| Compound | Space group | Theory | Remark | ΔH$_f$ [eV per atom] |
|---|---|---|---|---|
| La2Cu | I4/mcm | PET-OMat-S (machine-learned potential) | - | -0.09 |
| CaAu2In2 | I4/mmm | r2SCAN | - | -0.56 |
| AsCaSY | R3m | LDA | - | -2.00 |
| MgPt2Al | I4/mmm | TPSS | - | -0.90 |
| AgAsBiLiO$_6$ | R3 | SCAN | doubtful: it includes the strain energy of another functional's geometry | -1.15 |
| Br$_2$ClIn | C2 | r2SCAN+D4 | - | -1.29 |
| SrPd4O8 | R-3m | PBEsol | - | -0.80 |
| AlB$_2$Ga$_2$Sb$_5$ | R3m | LDA | doubtful: it includes the strain energy of another functional's geometry | 0.24 |